Computed values

We ran HSE06 hybrid DFT on Ge replacing Ga in ordered ZrPtGa0.5Al0.5 (space group P-6m2) (substituted fraction x = 1/6) and found that its ΔE_sub is 0.02 eV.
We ran DFT (PBEsol) on Rh substituting for W in WAl12 (space group Im-3) (1 in 4) (remark: doubtful) and found that its ΔE_sub is -1.64 eV.
When Se substituting for P (site 1 of 2) in LaYIr2P2O2 (space group P4mm) (1 in 8) is calculated with DFT (PBEsol), the ΔE_sub is 1.07 eV.
When Pt replacing Zn in LiNbO3-type zinc metatitanate (substituted fraction x = 1/8) is calculated with TM (remark: doubtful: it includes the strain energy of another functional's geometry), the ΔE_sub is 4.24 eV.
We ran HSE06 hybrid DFT on Ta replacing Hf (8-fold site) in Hf5In3 (space group P6_3/mcm) (substituted fraction x = 1/20) (remark: doubtful: it includes the strain energy of another functional's geometry) and found that its ΔE_sub is 0.23 eV.
We ran PBEsol+D3 on Br replacing Te (site 2 of 5) in ordered Sb2S0.5Te2.5 (space group Pm) (substituted fraction x = 1/20) (remark: doubtful: it includes the strain energy of another functional's geometry) and found that its ΔE_sub is -0.65 eV.
We ran PET-OMat-S (machine-learned potential) on Lu replacing Mo in molybdenum diphosphide (space group Cmc2_1) (substituted fraction x = 1/12) and found that its ΔE_sub is 0.20 eV.
We ran r2SCAN meta-GGA on Sn replacing In (site 4 of 6) in In6AlSb7 (space group Cm) (substituted fraction x = 1/18) (remark: doubtful) and found that its ΔE_sub is 1.05 eV.